First-principles data

| Crystal | Space group | Theory | Result | experiment |
|---|---|---|---|---|
| Al5As5GaP | #8 | r²SCAN | average DOS within approximately ±0.4 eV of the Fermi level 0.223 states/eV per atom | - |
| eta-Fe5Si3 | - | r²SCAN | average DOS within approximately ±0.4 eV of the Fermi level 0.637 states/eV per atom; spin polarization near the Fermi level -56.35 %; highest spin magnetic moment among all atomic sites 2.169 μ_B | ordered moment 1.55 μB (Mn5Si3 type, for Fe, other of two inequivalent Fe sites) |